Simulation summary

[r2SCAN on r2SCAN+rVV10 geometries] bare β-Si3N4 (0001) surface, F atom (bonded to C; one of 3 alike) of intact adsorbed CF4, adsorbate coverage of 0.67 per nm² (remark: the surface is metastable, as it has a lower form; at best metastable, as a reacted form is lower): Bader charge on F in the ground state = -0.64 e
[HSE06 ΔSCF] GeO2 on Ge(001), Ge atom (bonded to 4 Ge at 2.45 to 2.78 Å; 4.4 Å from the defect's centre; 5.2 Å into the Ge from the interface) at interstitial H (charge -1; 7.8 Å into the Ge from the interface) in a stack (remark: atoms' shifts narrowly missed their lab check; one small model of the interface): change in the same atom's Ge 2p binding energy on introducing the defect = -0.80 eV
[r2SCAN on HSE06 geometries] corundum (alumina), silver interstitial, charge 0, spin 1/2, about C3 symmetry, nucleus: Ag with 2 Al at 2.17 to 2.41 Å and 6 O at 2.22 to 2.27 Å, part of the defect, 2.17 Å from the atom with the most spin (remark: transition-metal guests' couplings missed their lab check; this charge is never the stable one): ¹⁰⁷Ag dipolar hyperfine coupling T (A∥ = a_iso + 2T) = -21.4 MHz
[r2SCAN+rVV10//rev-vdW-DF2] SiHI2 adsorbate on Si-terminated Mo3Si(110) bearing 8.9 Cl atoms nm⁻², surface cell area 1.35 nm² (remark: the same calculation in rev-vdW-DF2 missed its lab check on clean surfaces; the surface itself rearranges; an adsorbed state may be short-lived): adsorption energy difference from the bare surface (positive if weaker) = 2.61 eV
[harmonic transition-state theory on optB88-vdW//rev-vdW-DF2] SiH4(ads) → SiH3(ads) + H(ads) on Mo(110) at a N(CH3)2 precoverage of 2.7 nm⁻², surface cell area 1.12 nm² (remark: the same calculation in rev-vdW-DF2 missed its lab check on clean surfaces' barriers): log10 kb (s⁻¹ per site, unit coverages) at 300 °C = 8.6, common logarithm of the reaction probability per surface collision from the gas phase at 300 °C, layer blocking not included = 0.0
[r2SCAN with a full core hole] amorphous oxide of In and Zn in the atomic ratio 5:1, O atom (neighbours In at 2.08 Å (which has 5 O), Zn at 2.11 Å (4 O), In at 2.20 Å (5 O), In at 2.36 Å (6 O); 2.85 Å from the defect) at an O vacancy (charge 0; the missing O was bonded to 2 In and 1 Zn; nearest metals Zn at 1.7 Å, In at 2.1 Å, In at 2.5 Å, Zn at 2.7 Å and In at 3.0 Å) (remark: such values missed their lab check; a learned potential made the glass; it may ionize in a larger cell): defect-induced shift of the same atom's O K-edge onset = -0.30 eV, shift in the center of gravity of the O K-edge absorption relative to the same atom without the defect = -0.05 eV
[HSE06 on r2SCAN geometries] amorphous oxide of In and Ga in the atomic ratio 3:1, In atom (bonded to 6 O; 3.92 Å from the defect) at an O vacancy holding one H (charge +1; as H on metal; the missing O was bonded to 3 In and 1 Ga; nearest metals In at 2.0 Å, In at 2.1 Å, Ga at 2.1 Å, In at 2.7 Å and Ga at 3.7 Å) (remark: such values missed their lab check, which had only other elements; a learned potential made the glass; the sign means little, as η is near 1): C_Q(¹¹⁵In) = -184 MHz
[DFT-PBEsol] clean Ru(0001) surface, band of the W-C stretch of C bonded to O, two Ru and W (mixed with the W-C stretch of C bonded to O and W; one mode per cell) at the reacting site after the step W(CO)5* → W(CO)4* + CO* (earlier: W(CO)6 dissociates at its bond to CO), cell area 1.0 nm² (remark: such values missed their lab check in r2SCAN+rVV10; the product may have lower forms): band position (harmonic approximation) = 454 1/cm
[DD-PBE0 on HSE06 geometries] rutile SnO2 (P42/mnm), N on O's site next to Zn on Sn's site, charge 0, spin 1/2, about C1 symmetry, nucleus: N with 1 O at 1.34 Å and 2 Sn at 2.16 to 2.17 Å, part of the defect and with the most spin: isotropic hyperfine parameter A_iso of ¹⁴N = 33.2 MHz, nitrogen-14 anisotropic hyperfine parameter (A∥ − a)/2 = 35.7 MHz, site spin magnetisation (Voronoi-cell integration) = 0.686 electrons
[RPBE] •Si≡C3 defect near the Al2O3/4H-SiC(0001) interface, 0.9 Å into the 4H-SiC from interface 1, the Si face, (0001), of 4H-SiC against Al2O3, total charge 0, reaction: Si-H + H′2 → Si-H′ + HH′ (remark: one path at one site in one model; the same calculation in HSE06 missed its lab check): initial-state energy relative to the isolated neutral passivated site and gas-phase H2 = 1.61 eV, E(TS) w.r.t. isolated passivated site (q = 0) + gas-phase H2 = 3.33 eV, final-state energy minus the summed energies of the separate neutral passivated site and gas-phase H2 molecule = 1.62 eV
[LAK on r2SCAN geometries] amorphous In-Zn oxide (In:Zn = 1:2), In atom (bonded to 5 O; 3.57 Å from the defect) at an O vacancy (charge +2; the missing O was bonded to 1 In and 3 Zn; nearest metals Zn at 2.3 Å, In at 2.4 Å, Zn at 2.8 Å, Zn at 2.9 Å and Zn at 3.0 Å) (remark: such values missed their lab check, which had only other elements; a learned potential made the glass): C_Q(¹¹⁵In) = 241 MHz
[r2SCAN on r2SCAN+rVV10 geometries] hydroxylated wurtzite ZnO(0001) surface with 5.6 OH per nm² in bridge sites, surface Zn atom (bonded to 4 O, and to O of the adsorbate; 1.1 Å below the adsorbate-free surface's top heavy atom; one of 2 alike) beside the adsorbed product of the step OH* + EtOH → OEt* + H2O, adsorbate coverage of 0.92 per nm² (remark: the slab has an unscreened polarization field; the product may have lower forms): Bader charge on Zn in the ground state = 1.32 e, QTAIM charge of Zn in the presence of the core hole, including the hole's charge = 1.88 e
[r2SCAN-D4/SMD//B3LYP-D4] Sn–O bond cleavage in Sn(OH)3-OSn(OH)3 (SnO2 cluster model) by HO2⁻ in aqueous solution with the anion's O–O bond left intact, microsolvated by 3 extra waters, 1 mol/L etchant, metal binds the entering ligand first (remark: this method missed its lab check; includes the metal's uptake of water; the metal may hold too few waters; forms with a further bridge, which can be much lower, were left out): G_rel of the reactant complex (RC) at 25 °C, with the infinitely separated reactants set to zero = -133.5 kJ mol⁻¹, Gibbs free energy of the first transition state (Sn-O bond formation) relative to the separated reactants at 25 °C = -128.5 kJ mol⁻¹, Gibbs free energy of the first intermediate (bond intact, new non-water ligand on the metal) relative to the separated reactants at 25 °C = -158.1 kJ mol⁻¹, relative Gibbs energy ΔG of INT2 (bond uncleaved, incoming non-water group bound to the metal, 25 °C, separated reactants as zero) = -152.0 kJ mol⁻¹, relative free energy of the product complex (PC) at 25 °C, with the sum of the isolated reactants set to zero = -119.5 kJ mol⁻¹
[DFT-r2SCAN] silicon, carbon substitutional paired with a chlorine interstitial, overall spin moment 0 μB when the defect charge is +1, 1 μB when it is 0 (remark: from an extrapolated curve; such barriers missed their lab check, and real ones can be far lower): electron capture barrier Eb (classical, CCD, initial charge state q = +1) = 0.01 eV, Marcus-theory energy barrier to electron capture, initial charge +1 = 0.00 eV, Marcus barrier for hole capture in charge state 0 = 0.39 eV
[rev-vdW-DF2] SiHI2 on the Ni-terminated (100) surface of δ-Ni2Si (axes b < a < c) bearing 5.7 Cl atoms per nm², surface cell area 1.05 nm²: net adsorbate charge (Bader partitioning of the electron density) = 0.23 e, change in surface work function after adsorption = -0.63 eV, highest unscaled harmonic adsorbate frequency ω_max = 1600 1/cm
[DFT-HSE06] monoclinic hafnium oxide, lanthanum replacing hafnium paired with zirconium replacing hafnium, charge +1, spin 1, about C1 symmetry, nucleus: Zr with 7 O at 2.05 to 2.20 Å, part of the defect, 2.05 Å from the atom with the most spin: quadrupolar coupling constant of ⁹¹Zr = 11.1 MHz, asymmetry parameter η = 0.76, site spin magnetisation (Voronoi-cell integration) = -0.028 electrons, local s-channel spin population (PAW-sphere projection) = -0.004 electrons, Np↑ − Np↓ in the atom's PAW sphere = -0.001 electrons, Nd↑ − Nd↓ in the atom's PAW sphere = -0.022 electrons
[HSE06 on r2SCAN+rVV10 geometries] vacancy-compensated Y-doped HfO2 (monoclinic, P21/c) with 6.25% Y on cation sites and 1.56% vacancies on O sites, coherent with the (001) plane of the polar phase at 0% biaxial strain, in its own most stable orientation, one SQS supercell (Hf30Y2O63) (remark: not checked against measurements): total energy difference with respect to the Pca2_1 ferroelectric film = -47.0 meV per formula unit
[PBEsol on HSE06 geometries] HfO2-on-SiO2 dielectric stack on the (001) surface of silicon, O vacancy (charge 0; 1.1 Å into the amorphous HfO2 from the SiO2/HfO2 interface nearest the channel's upper face; nearest its centre are Hf at 2.0 Å, Hf at 2.1 Å and Hf at 2.2 Å) in a stack (remark: atoms' shifts narrowly missed their lab check; one small model of the interface): defect-induced O 1s BE shift without final-state effects (one atom 2.8 Å from the defect center, higher signed value of the 2 site types there) = 0.10 eV, initial-state O 1s BE with the defect minus that without it, for one atom 2.9 Å from the defect center = 0.08 eV, initial-state O 1s BE with the defect minus that without it, for one atom 3.0 Å from the defect center = 0.09 eV, initial-state O 1s BE with the defect minus that without it, for one atom 3.1 Å from the defect center = 0.10 eV, average initial-state O 1s BE shift due to the defect for 3 atoms 3.3 Å from its center = 0.03 eV, initial-state Hf 4f BE with the defect minus that without it, for one atom 3.4 Å from the defect center = 0.00 eV
[DFT-r2SCAN] Ni2Al3 (P-3m1), nitrogen interstitial, another low-lying configuration, nitrogen surrounded by 4 aluminum and 1 nickel atoms, 1.58 Å from the nearest nickel position in the pristine host: d_min(N-Al) = 1.86 Å, d_min(N-Ni) = 1.87 Å
[RPBE//r2SCAN+rVV10] AlN(10-10) (one OH per top Al, one H per top N) after HCl adsorption of 8.6 nm⁻², 0.93 nm² surface cell (remark: a rebuilt layer, which a real surface needn't reach; the starting surface has a lower form): modification-induced vacuum level shift, measured against the potential deep inside the slab = 0.62 eV
[RPBE//rev-vdW-DF2] elementary step CF3CHO* → CF3CO* + H* on I-covered Ir(111) with 2.9 preadsorbed I atoms per nm², surface cell area 1.03 nm² (remark: only an estimate, as no saddle converged): transition-state energy relative to the adsorbed reactant = 0.15 eV, activation barrier for the back reaction starting from separately adsorbed products = 0.57 eV
[DFT (LDA)] ZrO2, tetragonal, S.G. P42/nmc, cation sites 6.25% Sr and 12.5% Nb, 0 GPa, Zr26Nb4Sr2O64 quasirandom supercell, single configuration (remark: not checked against measurements): ⟨ε∞⟩ = 5.70
[DFT-r2SCAN] H interstitial near where Al2O3 meets the (0001) face of Al0.25Ga0.75N, 4.6 Å into amorphous Al2O3 from interface 2, N face (000-1) of Al0.25Ga0.75N against Al2O3, bonded to 1 O at charge +1 and to 1 Al at charge -1 (remark: one site in one model; its depth differs with its charge; the same calculation in HSE06 missed its lab check): thermodynamic charge-state transition energy (+1/-1) from the valence band top of Al0.25Ga0.75N = 2.51 eV
[r2SCAN with semicore states] amorphous In-Ga oxide (In:Ga = 2:1), O atom (bonded to 3 In and 1 Ga at 2.13 to 2.28 Å), defect-free, quenched sample 6 (remark: such values missed their lab check; a learned potential made the glass): NQCC C_Q for ¹⁷O = 1.64 MHz
[CCSD(T)//ωB97X-D3(BJ)] gas-phase dissociative ionization e⁻ + TeH(NHtBu) → Te(NHtBu) + H⁺ + 2 e⁻ (remark: not checked against measurements): 0 K thermochemical threshold energy = 16.16 eV
[RPBE//rev-vdW-DF2] AlBr2Cl adsorbed on Al-terminated D023-ZrAl3(110) (remark: the same calculation in rev-vdW-DF2 missed its lab check): adsorption energy ΔE_ads (exothermic negative) = -1.43 eV, E_form using solid Al and HBr, HCl and H2 gases as references = -4.33 eV
[DFT-HSE06] ordered Hf0.5Zr0.5O2 (P-1), cobalt replacing zirconium, ordered alloy (remark: this method missed its lab check on levels): FWHM at 300 K of the luminescence from electron capture by a centre of charge -1 = 0.67 eV
[binary-encounter-Bethe (BEB) theory on G0W0 levels//ωB97X-D3(BJ)] gaseous TiCl4(PMe3), name: tetrachloro(trimethylphosphine)titanium (remark: not checked against measurements): electron-impact ionisation rate coefficient for Maxwellian electrons at kT = 2 eV = 6.9e-16 m³/s, electron-impact ionisation rate coefficient for Maxwellian electrons at kT = 3 eV = 6.2e-15 m³/s, electron-impact ionisation rate coefficient for Maxwellian electrons at kT = 5 eV = 4.2e-14 m³/s, electron-impact ionisation rate coefficient for Maxwellian electrons at kT = 10 eV = 2.2e-13 m³/s
[transition-state theory with Eckart tunneling on PW6B95-D3(BJ)//ωB97X-D3(BJ)] gas-phase protolysis MoCp2Cl2 + HCOOH → Mo(HCOO)Cp2Cl + HCl (remark: the same calculation in ωB97M-V missed its lab check on rates; spin-contaminated): log10 k at 100 °C (high-pressure limit, k in cm³ molecule⁻¹ s⁻¹) = -26.5, log10 k at 200 °C (high-pressure limit, k in cm³ molecule⁻¹ s⁻¹) = -24.1, log10 k at 300 °C (high-pressure limit, k in cm³ molecule⁻¹ s⁻¹) = -22.5, log10 k at 400 °C (high-pressure limit, k in cm³ molecule⁻¹ s⁻¹) = -21.4
[r2SCAN+rVV10] amorphous SiO2 slab bearing 4.1 OH per square nanometer of surface, band of the antisymmetric deformation of CH3 bonded to C (mixed with the scissor of CH2 bonded to C and N; 3 modes per cell) at the reacting site after the step O-H* + (O)2Hf(NEtMe)2* → (O)3Hf(NEtMe)* + HNEtMe (earlier: Hf(NEtMe)4 binds at O-H and loses NEtMe as HNEtMe, then the grafted group loses NEtMe as HNEtMe to another O-H), cell area 1.5 nm² (remark: not checked against measurements; one small patch, and a learned potential made the glass; the product may have lower forms): infrared band strength per cell for out-of-plane polarisation = 5.0 km/mol
[DD-PBE0 on HSE06 geometries] germanium, silicon substitutional paired with a hydrogen interstitial, at the measured lattice, charge 0, spin 1/2, about C3v symmetry, nucleus: Ge with 4 Ge at 2.43 to 2.45 Å, 6.65 Å from the atom with the most spin, mean of 3 alike (remark: this charge is never the stable one; probably depends on the cell's size; the isotropic part lacks core polarization): isotropic ⁷³Ge hyperfine constant = -11.1 MHz, uniaxial part (A∥ − A_iso)/2 of the Ge-73 hyperfine tensor = 0.13 MHz
[optB88-vdW on rev-vdW-DF2 geometries] bare Rh(111) surface, ordered monolayer of the alcohol C10H5F17O (R-OH → RO* + ½ H2, R = 1H,1H,2H,2H-perfluorodecyl) (remark: this kind of calculation missed its lab check): surface coverage that minimizes the energy per molecule (out of 2.3, 2.68 and 3.22) = 2.68 molecules/nm²